First-principles data

We ran rev-vdW-DF2 on the surface reaction CH3CH2OH* + Cl* ⟶ CH3CH2O* + HCl* on the Ru(0001) slab (remark: this method missed its lab check) and found that its activation energy relative to the separately adsorbed reactants is 1.82 eV.